Calculations on Bi2FeGaO6 (space group Pc) with r2SCAN+U yield a density of 8.60 g/cm³ and an energy above competing phases of 31 meV/atom.
With r2SCAN, we obtain for BiTlP<sub>2</sub>Se<sub>6</sub> (space group P2<sub>1</sub>) a density of 5.63 g/cm³, an energy above competing phases of -16 meV/atom and a cohesive energy of 2.94 eV/atom.
With r2SCAN+rVV10, we obtain for Na2CaSi4 (space group R-3m) a density of 1.95 g/cm³, an energy above competing phases of 42 meV/atom, a cohesive energy of 3.58 eV/atom and a states at Fermi level of 0.12 per eV per atom.
Calculations on 4H-aluminum nitride with r2SCAN yield a density of 3.27 g/cm³, an energy above competing phases of 13 meV/atom and a cohesive energy of 5.81 eV/atom. As measured, AlN (wurtzite, P63mc) has a density of 3.3 g/cm³ (298 K) and a cohesive energy of 5.83 eV per atom.